Simulation summary

When H segregated to the coincidence interface between Cu(111) and Al-terminated wurtzite AlN(0001) (solute coverage 1 atom per 0.72 nm², 13:9 coincidence cell, 13.9° rotation, AlN strained -2.2% and -2.2%) is calculated with RPBE (remark: not checked against measurements; an idealized interface, with no sites tried inside the AlN), the segregation energy at the most stable site, relative to an interstitial site in bulk Cu (negative = favorable segregation) is -0.34 eV.